formula & space group & system & functional & remark & migration energy for three-dimensional diffusion excluding zero-point energy [eV] & ZPE-corrected 3D migration barrier (ZPE from r2SCAN) [eV] \\
\hline
Al2Cu & I4/mcm, #140 & B_i diffusion & PBEsol on rescaled r2SCAN geometries & not checked against measurements & 1.61 & 1.58 \\